{"compound": "As1 Ni1 Pt5", "space_group": "Pmmm", "system": "Si_As defect, substituted fraction x = 1/4", "method": "DFT-r2SCAN", "remark": "doubtful: the cells may be in different spin or electronic states, so their differences needn't come from the stated change", "DOS within ~0.4 eV of EF [states/eV per atom]": 0.650, "largest local spin magnetic moment μ_spin [μB]": 1.362}
{"compound": "B1 Te2 Ti4", "space_group": "I4/m", "system": "Bᵢ⁰ defect, supercell size: 28 atoms", "method": "DFT-r2SCAN", "DOS within ~0.4 eV of EF [states/eV per atom]": 0.655}